DFT-HSE06 predicts that Na2Li2BaP2 [R-3m] has an E_f of -0.76 eV/atom. DFT-r2SCAN gives Mg₃Zn₄S₇ [R3m] an E_f of -1.27 eV/atom.